TeSe (space group P4/mmm) (-0.75% uniaxial strain along [110]) was studied in LDA (VWN), where its mean density of states in a window of roughly ±0.2 eV centred on E$_{F}$ equals 0.527 states/eV per atom and its avg. Fermi velocity v$_{F}$ equals 14.47 10⁵ m/s.

Within PET-OMAD-S (machine-learned potential), CdPbAs$_{2}$ (space group Aem2, No. 39) is found to have a formation energy from the elements of 0.11 eV per atom.

monoclinic La$_{2}$O$_{3}$ was studied in GGA-PBE, where its closest interatomic contact involving lanthanum equals 2.360 Å.

Within MACE-MPA-0 (machine-learned potential), CoNiB (space group Fmmm, No. 69) is found to have a cell volume per atom of 8.7 Å^3/atom.

Within rev-vdW-DF2, Sc$_{3}$AlB$_{2}$N$_{6}$ (space group Cm, No. 8) (in the Ga$_{3}$AlB$_{2}$N$_{6}$ lattice) (remark: doubtful) is found to have a hole effective mass (harmonic mean over directions) of 2.247 m_0.

Within PBE0@PBE, a free-standing 2D crystal of ordered In$_{0.5}$Ga$_{0.5}$S (-0.5% uniaxial strain along the shortest lattice vector) is found to have a calculated band gap of 3.42 eV.

Within SevenNet-l3i5 (machine-learned potential), Y$_{2}$CdS$_{4}$ (space group Fd$\bar{3}$m, No. 227) (pressure: 1.5 GPa) is found to have a cell volume per atom of 25.3 Å^3/atom.

Within GGA-PBE, Y$_{5}$Si$_{3}$C (space group P6$_{3}$/mcm, No. 193) is found to have a cell volume per atom of 22.1 Å^3/atom.